Simulation summary

r2SCAN meta-GGA run on hexagonal Ni3In, -2.4% uniaxial strain along [1-100], other dimensions held finished: softest optical mode frequency at q = 0 (negative if unstable) = 87.90 1/cm
SevenNet-0 (machine-learned potential) run on Be2Zn2TeS3 (space group Cm, no. 8) finished: softest optical mode frequency at q = 0 (negative if unstable) = 64.83 1/cm
r2SCAN meta-GGA run on SrCaMgPAs (space group Cmc21, no. 36) finished: softest optical mode frequency at q = 0 (negative if unstable) = 82.87 1/cm
r2SCAN meta-GGA run on CaAg2Sn3 (space group P6/mmm) finished: softest optical mode frequency at q = 0 (negative if unstable) = -33.44 1/cm
GGA-PBEsol run on CuAgHgSnSe2Te2 (space group C2, no. 5), -0.8% biaxial strain in the (010) plane finished: softest optical mode frequency at q = 0 (negative if unstable) = 24.18 1/cm
r2SCAN meta-GGA run on SrMgAg2Zn2 (space group P-3m1) finished: softest optical mode frequency at q = 0 (negative if unstable) = 62.77 1/cm
GGA-PBEsol run on Sr2Bi2S7 (space group Imma, no. 74) finished: softest optical mode frequency at q = 0 (negative if unstable) = -265.4 1/cm
GGA-PBEsol run on NaLi2AgI4 (space group I-42m, no. 121), -3% uniaxial strain along [110] finished: softest optical mode frequency at q = 0 (negative if unstable) = 30.07 1/cm, orientationally averaged electronic relative permittivity ε_r,∞ = 3.526, mean long-wavelength refractive index = 1.878